Simulation summary

Compound  Space group  System  Method  Remark  Energy of formation [eV]  expt.
Ba3CaH8  Pm-3m, #221  neutral vacancy on the Ba sublattice (V_Ba), pure-element reservoirs, 48-atom supercell  PBEsol+D3(BJ)  doubtful: it includes the strain energy of another functional's geometry  6.30  -
ScGe2NbO8  I-4, #82  neutral vacancy on the O sublattice (V_O) (site 2 of 2), pure-element reservoirs, 24-atom supercell  MACE-MPA-0 (machine-learned potential)  -  3.40  -
C14 Mg2Y  P6_3/mmc, #194  neutral antisite Y on the Mg sublattice (Y_Mg) (site 1 of 2), 36-atom cell, Y-rich growth conditions  GGA-PBEsol  -  0.25  -
MgZnO2  R-3m  neutral Zn-on-Mg antisite, under +2.4% of biaxial strain in the (0001) plane ({111} on the underlying cubic axes), 28-atom cell, from the pure elements  MACE-MPA-0 (machine-learned potential)  -  2.79  -
manganese chloride  Ccce, #68  neutral vacancy on the Mn sublattice (V_Mn), 24-atom cell, Mn-rich growth conditions  vdW-DF-cx  doubtful: it includes the strain energy of another functional's geometry  2.95  -
Ni3Zn2O8  P63mc  neutral Zn vacancy (4-fold site), 26-atom cell, from the pure elements  GGA-PBE  -  4.59  -
rutile manganese dioxide  -  neutral vacancy on the O sublattice (V_O), 24-atom cell, O-rich growth conditions  DFT-LDA  doubtful: it includes the strain energy of another functional's geometry  3.51  -
carbon  Fd-3m, #227  neutral vacancy (V_C), pure-element reservoirs, 54-atom supercell  GFN1-xTB (tight binding)  -  7.35  C (graphite, P63/mmc): vacancy formation energy 7 eV (for C)